Calculated properties

## Ca1 Pb1 Zn1 (space group P63/mmc, #194)
r2SCAN results
density: 6.62 g/cm³
cohesive energy: 2.57 eV/atom
states at Fermi level: 0.08 per eV per atom

## montroseite VO(OH)
r²SCAN+U results
density: 3.96 g/cm³
energy above competing phases: -13 meV/atom
observed: density = 4 g/cm³ (montroseite)

## Cr2 Te6 W1 (space group P21/m, #11)
PBE results
density: 6.66 g/cm³
energy above competing phases: 1 meV/atom
cohesive energy: 3.61 eV/atom
states at Fermi level: 0.28 per eV per atom

## RbK3Pt2C4 (space group P-3m1)
r²SCAN+rVV10 results
density: 4.46 g/cm³
energy above competing phases: 5 meV/atom
cohesive energy: 4.80 eV/atom

## ReSeS (space group P-1)
vdW-DF3-opt2 results
density: 8.42 g/cm³
energy above competing phases: 22 meV/atom

## Ba1 Mo2 O12 P3 (space group Cc, #9)
r²SCAN+U results
density: 4.00 g/cm³
energy above competing phases: 14 meV/atom

## Cs1 Tc3 Te6 (space group P-1, #2)
r²SCAN+rVV10 results
density: 6.07 g/cm³
energy above competing phases: 47 meV/atom
cohesive energy: 3.98 eV/atom

## Co3 I14 Li6 (space group P2/m, #10)
r²SCAN+rVV10 results
density: 4.23 g/cm³
energy above competing phases: 64 meV/atom
cohesive energy: 2.70 eV/atom

## Pt1 Sm1 Sn1 (space group P-62m, #189)
PBE results
density: 11.27 g/cm³
energy above competing phases: -146 meV/atom
states at Fermi level: 0.33 per eV per atom

## Bi2AcO4Cl (space group P4/mmm)
r²SCAN+rVV10 results
density: 8.48 g/cm³
energy above competing phases: -14 meV/atom
cohesive energy: 4.91 eV/atom

## ScFe6Co6 (space group C2/m)
r2SCAN results
density: 7.80 g/cm³
energy above competing phases: 70 meV/atom
cohesive energy: 4.81 eV/atom
states at Fermi level: 0.34 per eV per atom

## Ir1 Os4 (space group R3m, #160)
r2SCAN results
density: 22.52 g/cm³
energy above competing phases: 16 meV/atom
cohesive energy: 7.91 eV/atom
states at Fermi level: 0.63 per eV per atom

## Be2 Ir3 La1 (space group P6/mmm, #191)
r2SCAN results
density: 13.49 g/cm³
energy above competing phases: -1 meV/atom
cohesive energy: 6.18 eV/atom
states at Fermi level: 0.49 per eV per atom

## Cu4 Hg2 Na2 S5 (space group Fmm2, #42)
r2SCAN results
density: 5.45 g/cm³
energy above competing phases: 72 meV/atom
cohesive energy: 3.02 eV/atom

## YPtGe (space group Imm2)
PBEsol results
density: 10.38 g/cm³
states at Fermi level: 0.64 per eV per atom

## NaMn2P2 (space group I4/mmm)
r2SCAN results
density: 3.74 g/cm³
energy above competing phases: 34 meV/atom
cohesive energy: 3.48 eV/atom
states at Fermi level: 0.16 per eV per atom

## N4 Th1 Ti2 (space group Pmmn, #59)
r2SCAN results
density: 6.97 g/cm³
energy above competing phases: 49 meV/atom
cohesive energy: 6.63 eV/atom

## glaserite-type Tl2MoO4 (space group P-3m1, #164)
r2SCAN results
density: 6.83 g/cm³
energy above competing phases: 9 meV/atom
cohesive energy: 4.69 eV/atom

## Pt1 S6 Ta2 (space group C2/m, #12)
rev-vdW-DF2 results
density: 7.14 g/cm³
energy above competing phases: -23 meV/atom
states at Fermi level: 0.13 per eV per atom

## ordered ZrSb0.5As0.5 (space group R3m, #160)
r2SCAN results
density: 7.03 g/cm³
energy above competing phases: 47 meV/atom
cohesive energy: 5.29 eV/atom
states at Fermi level: 0.10 per eV per atom

## ordered Ge0.5Si0.5PN3 (space group C2/c, #15)
r2SCAN results
density: 4.66 g/cm³
cohesive energy: 4.89 eV/atom

## alpha-PbF2 (space group Pnma, #62)
r²SCAN+rVV10 results
density: 8.72 g/cm³
energy above competing phases: -187 meV/atom
cohesive energy: 4.22 eV/atom
observed: density = 8.24 g/cm³ (α, orthorhombic), cohesive energy = 244.2 kcal/mol (PbCl2 type)

## C3N4 (space group I-43d), no spin
r2SCAN results
density: 3.84 g/cm³
cohesive energy: 5.31 eV/atom
observed: C3N4 (cubic (c-C3N4), primitive): density = 2.62 g/cm³ (X-ray density, recovered to ambient, X-ray diffraction)

## Si3(NH3)Cl11N (space group R3)
r²SCAN+D4 results
density: 1.57 g/cm³

## O6 Os2 Sc1 (space group P21/c, #14)
r2SCAN results
density: 8.70 g/cm³
cohesive energy: 6.00 eV/atom
states at Fermi level: 0.304 per eV per atom

## K2 O4 S1 (space group Cmcm, #63)
PBE results
density: 2.38 g/cm³
cohesive energy: 4.33 eV/atom
observed: K2 O4 S1 (arcanite, Pnma): density = 2.66 g/cm³ (298 K)

## Li2GeO3 (space group P21/c)
PBEsol results
density: 3.36 g/cm³
observed: Li2GeO3 (orthorhombic, Cmc21): density = 3.53 g/cm³

## O-form P2O5
r2SCAN results
density: 2.66 g/cm³
energy above competing phases: 7 meV/atom
cohesive energy: 5.11 eV/atom
observed: density = 2.7 g/cm³ (orthorhombic); P2O5 (hexagonal, R3c): cohesive energy = 4.9512 eV per atom (0 K)

## Bi2 Ni3 Se2 (space group R-3c, #167)
r2SCAN results
density: 9.25 g/cm³
energy above competing phases: 79 meV/atom
cohesive energy: 3.52 eV/atom
states at Fermi level: 0.42 per eV per atom
observed: Bi2 Ni3 Se2 (Bi2Ni3S2 type (parkerite), C2/m): density = 9.21 g/cm³ (single crystal, X-ray density, X-ray diffraction)

## Y3BiS6 (space group Pm)
r²SCAN+D4 results
density: 4.15 g/cm³
energy above competing phases: 41 meV/atom

## Co1 La1 (space group R-3m, #166)
r2SCAN results
density: 6.38 g/cm³
cohesive energy: 4.35 eV/atom
states at Fermi level: 0.698 per eV per atom

## As1 Ba1 Mn1 (space group P4/nmm, #129)
r2SCAN results
density: 4.92 g/cm³
energy above competing phases: 119 meV/atom
cohesive energy: 3.58 eV/atom
states at Fermi level: 0.30 per eV per atom